transition-state theory on r2SCAN+rVV10 predicts that MoO2Cl2 adsorbed on a full inhibitor layer of acetylacetone (enol) (bound by Hacac + OH* → C5H7O2* + H2O; 3.0 per nm²) on hydroxylated ZrO2(-111) in the monoclinic phase, with 4.5 bridging OH/nm² (at a gas pressure of 10 Pa, in a 1.33 nm² simulation cell) (remark: not checked against measurements; with estimated vibrations) has a base-10 logarithm of the equilibrium fractional coverage of the intact adsorbate at 400 °C, without reactions of -8.0.
r2SCAN predicts that an O atom (bonded to 1 Ga and 2 Zn; 2.38 Å from the defect) at interstitial H (charge -1; as H on metal; nearest metals Ga at 1.6 Å, Ga at 2.1 Å, Ga at 2.9 Å, Zn at 3.1 Å and Zn at 3.2 Å) in a-Ga-Zn-O (cation ratio Ga:Zn = 2:1) (remark: not checked against measurements; a learned potential made the glass; usually not the lowest form at this charge; includes a lasting rearrangement of the glass; without the cell's charged background, about 0.2 eV higher per unit of positive charge; with the core hole its sign may differ) has an initial-state O 1s core-level shift (CLS) from the mean O binding energy in the defect-free film of -0.37 eV and an initial-state chemical shift of the O 1s XPS binding energy from the same atom's defect-free value of -0.20 eV.
PBEsol predicts that perovskite SrSnO3 ((111) film at +2% biaxial strain, space group P21/c, pseudocubic axes a ≤ b ≤ c, single domain at 0 K and fixed strain) (remark: not checked against measurements) has an effective dielectric constant perpendicular to the film plane over a ±1 MV/cm field range of 16.6, a P(1 MV/cm) − P(0) along the film normal of 1.38 μC cm⁻² and a dielectric energy storage density under a field of 1 MV/cm perpendicular to the film of 0.69 J/cm³.
PBE0-D3(BJ) on r2SCAN+rVV10 geometries gives the reaction Si-H + HCl → Si-Cl + H2 of one molecule with one Si-H bond in a-SiC:H with 42 at.% H (modeled as Si40C44H60) (attack at Si bearing 1 H and 3 C, leaving H attached to 1 Si, at one 1.49 Å bond selected for a low-energy TS) (remark: barely checked against measurements; the glass is a bond-switching model; probably about 0.2 eV too low, to judge by coupled cluster on molecules) an ETS (vs. free gas + empty glass) of 0.73 eV and an activation barrier ΔE‡ referenced to the molecule's most stable precursor state at the bond of 0.92 eV.
r2SCAN+rVV10//rev-vdW-DF2 gives atomic Ni adsorbed on Al/Ni-terminated NiAl(110) precovered with 12.8 Al per nm² (supercell area of 0.94 nm²) (remark: the same calculation in rev-vdW-DF2 missed its lab check on clean surfaces) a formation energy with solid elemental Ni as reference of -1.17 eV and a change in E_ads with respect to the pristine surface (positive = less strongly bound) of -2.37 eV.
r2SCAN+rVV10//rev-vdW-DF2 predicts that the reaction Mo(CH2CHCH2)Cp(CO)2* → Mo(cyclo[CCHCHCHCH])(CH2CHCH2)(CO)2* + H* on Mo(110) precovered with 1.1 (Cp) per nm² (1.75 nm² cell) (remark: the same calculation in rev-vdW-DF2 missed its lab check on clean surfaces' barriers) has a transition-state energy relative to the gas-phase reactant of -4.75 eV and a change in apparent activation energy relative to the clean surface, both measured from the gas phase of -0.10 eV.
transition-state theory on HSE06-D3(BJ)//r2SCAN+rVV10 with a CCSD(T) cluster correction gives the etch step (*O)3SiF + ClF3(g) → (*O)2SiF2 + *OClF2 (ClF3 breaking the Si-O back bond) on α-cristobalite SiO2(101) slab terminated with F at an areal density of 4.9 nm⁻² (cell area 1.63 nm²) (remark: r2SCAN+rVV10 missed its lab check on barriers; a lower path may exist) a log10 of the reaction rate per free site in s⁻¹ from the gas phase at 1 Torr and 25 °C of -14.1, a log10 of the reaction rate per free site in s⁻¹ from the gas phase at 1 Torr and 250 °C of -7.8, a log10 of the reaction rate per free site in s⁻¹ from the gas phase at 1 Torr and 600 °C of -4.3, a log10 of the rate constant in s⁻¹ for passage from the adsorbed state through the TS at 25 °C of -6.2 and a log10 of the rate constant in s⁻¹ for passage from the adsorbed state through the TS at 250 °C of 1.3.
harmonic transition-state theory on rev-vdW-DF2 gives Ir(CH2CHCH2)(CO)(ads) → Ir(CO)(ads) + CH2CHCH2(ads) on Ir(111) (remark: this method missed its lab check on barriers) a log10(k1/s⁻¹), forward step, T = 200 °C of 6.2, a log10(k1/s⁻¹), forward step, T = 300 °C of 7.2, a log10(k1/s⁻¹), forward step, T = 400 °C of 8.0 and a log10 of the reverse reaction rate per site in s⁻¹ at unit coverages and 300 °C of 9.1.
PBEsol gives wurtzite Al0.75Sc0.25N with Lu on 4.17% of the cation sites (stress-free, one quasi-random Al34Sc12Lu2N48 cell, single domain) (remark: not checked against measurements) a piezoelectric coefficient e33 of 2.39 C/m2, a piezoelectric coefficient e31 of -0.74 C/m2, a piezoelectric coefficient e15 of -0.28 C/m2 and an e31,f of -2.18 C/m2.
PBE0-D3(BJ) predicts that gaseous Sb(OH)2 has a Sb-O bond length (central atom to ligand) of 1.963 Å, an IAO charge on the central Sb of 0.96 e and an atoms-in-molecules (AIM) charge of the central Sb atom of 1.26 e.
r2SCAN+rVV10//rev-vdW-DF2 predicts that the reaction CCHCHCHCO* → CCHCHCHC* + O* on Rh(111) precovered with 7.9 O per nm² (1.01 nm² cell) (remark: not checked against measurements; the layer rearranges into a higher form than its reference, and a lower one may exist; the search may have missed a lower arrangement of the layer; the slab's lower magnetic state isn't used) has an energy of reaction with all species adsorbed separately of 0.69 eV.
HSE06 ΔSCF on r2SCAN geometries gives a Ga atom (with a share of the trapped electrons; neighbours O at 1.89, 1.90 and 1.95 Å; nearest metal Zn at 2.50 Å; 1.47 Å from the defect) at an O vacancy (charge 0; the missing O was bonded to 1 Ga and 2 Zn; nearest metals Ga at 1.5 Å, Zn at 1.5 Å, Zn at 2.2 Å, Ga at 3.2 Å and Ga at 3.6 Å) in amorphous InGaZnO4 (remark: not checked against measurements; a learned potential made the glass) a Ga 2p BE shift vs. mean Ga BE of the defect-free film of -0.59 eV.
B2GP-PLYP-D3(BJ)//ωB97X-D3(BJ) gives the gas-phase dissociative ionization e⁻ + BCl(NH2)2 → B(NH2)2 + Cl⁺ + 2 e⁻ (remark: not checked against measurements) a thermochemical onset at 0 K of 18.12 eV.
CCSD(T)//ωB97X-D3(BJ) predicts that the electron-induced heterolytic cleavage PbH2 → PbH⁺ + H⁻ in the gas phase (remark: not checked against measurements) has a thermochemical onset at 0 K of 8.69 eV.
LC-ωPBE-D3(BJ)/SMD//B3LYP-D4 with no outer waters gives the aqueous equilibrium [GaF5]²⁻ + F⁻ ⇌ [GaF6]³⁻ (remark: the same calculation in ωB97M-V/SMD missed its lab check; the method's mean absolute error on like measurements is 8.8 log units) a log10 of the association constant at 25 °C of 2.2.
r2SCAN gives Ni substitution for Si at the (110) TB in MnP-type NiSi (1 antisite/0.68 nm²) (remark: not checked against measurements; the fracture surfaces are metastable) a change in interfacial cohesion per antisite atom from the Rice-Wang thermodynamic model (negative = embrittling), antisite atom relaxed to its most stable site on either fracture surface of 0.40 eV, a change in the work of separation per unit area, antisite atom at its most stable site on either fracture surface of 0.09 J m-2 and a surface segregation energy E_seg^surf relative to the antisite in bulk NiSi, antisite at its most stable site on either fracture surface (negative if bound) of -0.63 eV.